DFT results

* dirubidium molybdate in #12, N atom occupying an O lattice site (site 1 of 3), 1 in 16: DFT (r2SCAN) calculated largest E$_g$ near the Fermi energy 2.690 eV, calculated E$_{gap}$ (HOMO-LUMO) 1.200 eV
* selenious anhydride in #26, Ga atom occupying a Se lattice site (site 2 of 2), 1 in 8: r2SCAN+D3(BJ) (remark: doubtful: the cell isn't fully relaxed) net spin magnetic moment per cell 1 Bohr magnetons, maximum spin magnetic moment on a single atom 0.759 Bohr magnetons
* Ga$_4$BAs$_4$Sb in #160, neutral As vacancy (site 1 of 4), 40-atom cell, from the pure elements: PET-OMat-S (machine-learned potential) E$_f$ 1.20 eV
* intermetallic Fe$_2$CoNi in #160, (11-20)-oriented surface, 6.2 Å film: DFT-PBEsol net magnetic moment μ 1.96 μB per atom
* cadmium zinc sulfide (CdZn$_2$S$_3$) in #160: DFT (r2SCAN) average volume per atom 21.4 Å³/atom
* InGa3Al2P6 in C2: DFT-PBEsol harmonic mean of the directional hole effective masses 0.248 m_0, G$_H$ 46.05 GPa, Young's modulus (Voigt–Reuss–Hill average) 116.4 GPa, Hill-averaged Poisson ratio 0.264, Vickers hardness (empirical model) 6.954 GPa
* ZnPbAsSb in #24: hybrid DFT (HSE06) calculated energy band gap 0.00 eV
* intermetallic Mg$_2$AuGa$_2$ in #12: DFT (r2SCAN) density of states within about 0.4 eV of the Fermi energy 0.284 states/eV per atom
* As2O3 in P21, sheet, 2 layers: rVV10 cleavage energy E$_{cl}$ 0.36 J m⁻²
* stannic sulfide in #122: hybrid DFT (HSE06) formation energy from the elements -0.36 eV/atom; vs measured: SnS2 (P-3m1): formation enthalpy = -153.6 kJ/mol (298 K)
* trititanium aluminide in #194, Sb atom occupying a Ti lattice site, 1 in 18: r2SCAN+rVV10 substitutional energy -0.21 eV
* intermetallic Ti$_5$Al$_{11}$ in #25: rSCAN (remark: doubtful: it includes the strain energy of another functional's geometry) formation energy from the elements -0.20 eV/atom
* titanium chromium telluride (TiCr$_3$Te$_8$) in #166: rev-vdW-DF2 density of states within about 0.4 eV of the Fermi energy 0.517 states/eV per atom, maximum spin magnetic moment on a single atom 2.636 Bohr magnetons
* Sc3Rh2In3 in P-62m: MS-PBEl density of states within about 0.4 eV of the Fermi energy 0.600 states/eV per atom
* magnesium palladium antimonide (Mg$_2$Pd$_3$Sb) in #164: vdW-DF3-opt1 (remark: doubtful: it includes the strain energy of another functional's geometry) formation energy from the elements -0.64 eV/atom
* Ba$_2$SrIn$_2$As$_3$P in #8: DFT (r2SCAN) calculated energy band gap 0.46 eV
* francium yttrium oxide (FrYO$_2$) in #194, (11-20)-oriented surface, 5.3 Å film: DFT (r2SCAN) VBM depth below vacuum 2.84 eV
* SnPt3S3Se5 in Pm, neutral Sn-on-Pt antisite (next to 3 S and 3 Se), 24-atom cell, from the pure elements: rVV10 E$_f$ 0.12 eV
* cesium strontium zinc sulfide (Cs$_2$SrZn$_2$S$_4$) in #12: hybrid DFT (HSE06) smallest interatomic separation 2.287 Å
* intermetallic Ir$_2$AuZn$_3$ in #123, (110)-oriented surface, 8.7 Å film: optPBE-vdW density of states within about 0.2 eV of the Fermi energy 0.504 states/eV per atom
* sodium lithium antimonide (NaLi$_2$Sb) in #225: DFT (r2SCAN) average volume per atom 19.7 Å³/atom
* Cs$_2$ReFBr$_5$ in #107, (100)-oriented surface, 3.7 Å film: DFT (r2SCAN) (remark: not the ground state) E$_{vac}$ − E$_{CBM}$ 3.80 eV
* Ta$_2$RuCN$_2$ in #6: vdW-DF average volume per atom 12.1 Å³/atom
* intermetallic Ba$_2$SrAg in #62, (100)-oriented surface, 12.7 Å film: hybrid DFT (HSE06) calculated energy band gap 0.00 eV
* AgSn in P63/mmc: rMS-RPBEl density of states within about 0.4 eV of the Fermi energy 0.357 states/eV per atom
* Pb$_4$Sn$_2$S$_3$Se$_3$ in #25, Ga atom occupying a Sn lattice site (next to 4 S and 2 Se), 1 in 4: DFT (r2SCAN) (remark: doubtful) c lattice constant 12.74 Å
* Ti$_2$TeSe$_6$ in #12, two-dimensional (2D) nanosheet, 2 layers: rVV10 E$_{vac}$ − E$_{CBM}$ 5.37 eV
* intermetallic MgLaNi$_4$ in #216, Li atom occupying a Mg lattice site, 1 in 4: DFT (r2SCAN) substitutional energy 0.06 eV
* calcium bismuth oxide (CaBi$_2$O$_4$) in #43, (010)-oriented surface, 8.9 Å film: DFT-PBEsol VBM depth below vacuum 4.93 eV
* rubidium potassium selenide (RbKSe$_5$) in #8, (010)-oriented surface, 21.0 Å film: HISS calculated energy band gap 2.03 eV
* intermetallic Ba$_5$In$_2$Sn in #69, Sb atom occupying a Sn lattice site, 1 in 4: DFT (r2SCAN) substitutional energy -1.20 eV
* AuAg2 in I41/amd, neutral Ag-on-Au antisite, 24-atom cell, Ag-rich: PET-MAD-S 1.6 (machine-learned potential) E$_f$ -0.05 eV